r2SCAN meta-GGA run on coesite (O2Si) in #15, +0.75% biaxial strain in the (001) plane finished: E_strained − E_unstrained = 0.627 meV per atom, ⟨σ∥⟩ (tension positive) = 1.607 GPa
PBE+U run on RbLi2FeO3 in Cmcm finished: atomic volume = 13.1 Å^3/atom
DFT-LDA run on SnHfSi2O8 in Imm2 finished: effective mass of electrons = 0.35 m₀
PBE+D3(BJ) run on tetragonal BiIO in #129, +0.8% biaxial strain in the (001) plane finished: static dielectric constant ε0 = 52.1
DFT (PBE) run on ordered Si0.5Ge0.5 in #119 finished: effective mass of electrons = 0.28 m₀
DFT (PBEsol) run on Al2BaNb2O12Pb3 in #107 finished: calculated bandgap = 1.06 eV
SevenNet-0 (machine-learned potential) run on Au3CdNiSe4 in P-43m finished: lowest ω_opt(Γ) (< 0 if imaginary) = -73.46 cm⁻¹
PET-OMat-S+D3(BJ) (machine-learned potential) run on 2H-S2Sn finished: bulk modulus = 38 GPa; vs measured: bulk modulus 29 GPa (berndtite, single crystal, linear P-V fit to 5 GPa, static compression)
r2SCAN meta-GGA run on Au3Bi in #59 finished: average DOS within approximately ±0.2 eV of the Fermi level = 0.381 states/eV per atom
DFT (PBEsol) run on Te2Zr in #205 finished: atomic volume = 29.3 Å^3/atom
GW (G0W0 from PBE) run on Si2GeO6 in C2, +1.6% biaxial strain in the (010) plane finished: calculated bandgap = 7.58 eV
HSE03 run on AlAsClCu in #160, +2.4% biaxial strain in the (0001) plane finished: calculated bandgap = 2.19 eV
DFT (PBEsol) run on ordered Sn0.5Si0.5SSe, nanosheet, on the lattice of SnGeS2Se2 (remark: doubtful) finished: ionization energy = 6.28 eV
DFT (PBEsol) run on AlLaO4Pb in #107 finished: enthalpy of formation = -2.69 eV per atom
DFT (PBE) run on Al3LaPd in #107 finished: enthalpy of formation = -0.71 eV per atom
HSE06@PBE run on pyrite-type AlHO2, +0.8% uniaxial strain along [001] finished: calculated bandgap = 7.33 eV
DFT (PBE) run on Cd4SSeTe2 in R3m, +3% biaxial strain in the (0001) plane finished: atomic volume = 33.1 Å^3/atom
DFT (PBE) run on ordered Ta0.5Nb0.5P in #25, Pmm2 order with 12% unlike pairs finished: atomic volume = 15.9 Å^3/atom
DFT (PBEsol) run on ordered SrZr0.5Hf0.5O3 in #225 finished: atomic volume = 14.0 Å^3/atom
MACE-MPA-0 (machine-learned potential) run on In3Pd8Sn in #187 finished: atomic volume = 17.3 Å^3/atom
PBE+U run on K2NaNi2O4 in #15 finished: maximum site-projected spin moment = 1.730 μB
rev-vdW-DF2 run on SeTe2Zn3 in #119, +2.4% uniaxial strain along [001] finished: effective mass of electrons = 0.08 m₀
PBE+D3(BJ) run on HfS6SnZr in #156 finished: atomic volume = 21.9 Å^3/atom
WC run on NiV2 in #225, at 12 GPa finished: calculated bandgap = 0.00 eV